A surface F atom (bonded to Hf; 0.5 Å below the adsorbate-free surface's top heavy atom) beside intact adsorbed ClF3 on fluorinated monoclinic HfO2(-111), with 18.3 F per nm² (coverage 0.76 per nm²) was studied in r2SCAN ΔSCF on r2SCAN+rVV10 geometries (remark: its lab check passed, but had no case like this; the surface is metastable, as it has a lower form; partly dissociated, with a bond stretched by over 18%; a bond of the surface opens), where its F 1s binding energy (referenced to the vacuum level of the adsorbate-free surface, calibrated to one measured line) equals 691.17 eV.